With r2SCAN+rVV10, we obtain for the reaction O-H* + O-B(OEt)2* → (O)2B(OEt)* + EtOH (later ligand exchange; following O-H* + B(OEt)3 → O-B(OEt)2* + EtOH; the grafted B is bonded to one O of the surface) on a-SiO2 (4.1 OH/nm²) (1.45 nm² cell) (remark: one patch of a glass that a learned potential made) a ZPE correction to Ea of -0.14 eV and a ΔZPE of the reaction to the separated products of -0.05 eV.